First-principles data

substrate-free HfO2 film 8 cation layers thick, cut parallel to the (011) plane of the monoclinic P21/c crystal, after adsorption of 1 NH3 per 37 Å² on each of the two surfaces by r2SCAN+rVV10 (remark: not checked against measurements) -> effective coordination number in cation layer 1 (counted from the surface, mean of both faces) 5.8, effective coordination number in cation layer 2 (counted from the surface, mean of both faces) 6.6, effective coordination number in cation layer 3 (counted from the surface, mean of both faces) 6.8, effective coordination number in cation layer 4 (counted from the surface, mean of both faces) 6.7